Calculated properties

We ran r2SCAN on Hf at the Zr position (site 3 of 5) in ScZr12Zn3 intermetallic (space group P4/mmm) (1 in 24) and found that its substitutional energy is 0.13 eV.

When P at the O position in Fe3O4 (iron oxide) (space group I41/amd) (1 in 16) is calculated with r2SCAN (remark: doubtful), the substitutional energy is 4.87 eV.

When Li at the Sn position (next to 3 S and 3 Te) in Pb4Sn2S3Te3 (space group P3m1) (1 in 6) is calculated with PET-OMat-S (machine-learned potential), the substitutional energy is -1.09 eV.

We ran MACE-MPA-0 (machine-learned potential) on Ta substituting for Ti in TiMo4 (space group R-3m) (1 in 7) and found that its substitutional energy is 0.11 eV.

When Te at the P position (next to 2 Al and 2 B) in GaAl3B2P6 (space group C2) (1 in 18) is calculated with PBEsol (remark: doubtful), the substitutional energy is 1.44 eV.

When In at the Sn position (site 2 of 8) in Sn8Si7C (space group Cm) (1 in 24) is calculated with r2SCAN (remark: doubtful: it includes the strain energy of another functional's geometry), the substitutional energy is 0.23 eV.

When Ge at the Nb position in t-LaNbO4 (1 in 8) is calculated with HSE06 (remark: doubtful: it includes the strain energy of another functional's geometry), the substitutional energy is 6.87 eV.

We ran HSE06 on Ag at the Al position (4-fold site) in mullite-type Bi2Al4O9 (1 in 8) and found that its substitutional energy is 10.52 eV.